DFT results

According to HSE, Ag on Al's site in amorphous Zr2Al2O7 (mean over sites) (remark: this method failed its lab check; a learned potential made the glass; only 1 of 6 sites gave a value) has an effective correlation energy U (charge 0) of 0.64 eV.
According to HSE, Ti on Hf's site in amorphous HfSiO4 (mean over sites) (remark: this method failed its lab check; a learned potential made the glass) has an effective correlation energy U (charge -1) of 1.78 eV.
According to HSE, Ti at the Hf position in a-AlHfO (atomic ratio Al:Hf:O = 25:12.5:62.5) (⟨…⟩ over sites) (remark: this method failed its lab check; a learned potential made the glass) has an effective correlation energy U (charge -1) of 1.61 eV.
According to HSE, V on Te's site in amorphous TeO2 (mean over sites) (remark: this method failed its lab check; a learned potential made the glass) has an effective correlation energy U (charge 0) of 0.67 eV.